the gas-phase dissociation WCp(NO) → W(NO) + Cp was studied in CCSD(T)//ωB97X-D3(BJ) (remark: not checked against measurements; some of this molecule's thresholds have a large triples correction; a ground state's spin is unsure), where its 0 K bond dissociation energy equals 4.33 eV.

the gas-phase dissociation ZnMe(OAc) → ZnMe + OAc was studied in CCSD(T)//ωB97X-D3(BJ) (remark: not checked against measurements), where its 0 K bond dissociation energy equals 4.80 eV.

Within CCSD(T)//ωB97X-D3(BJ), cleavage of the ReO2Cl2–Cl bond in gas-phase ReO2Cl3 (remark: not checked against measurements; some of this molecule's thresholds have a large triples correction) is found to have a 0 K bond dissociation energy of 1.98 eV.

Within r²SCAN-D4//ωB97X-D3(BJ), the gas-phase dissociation SbH(iPr)2 → SbH(iPr) + iPr (remark: not checked against measurements) is found to have a 0 K bond dissociation energy of 1.91 eV.

the gas-phase dissociation BH(iPr)2 → BH(iPr) + iPr was studied in CCSD(T)//ωB97X-D3(BJ) (remark: not checked against measurements), where its 0 K bond dissociation energy equals 4.17 eV.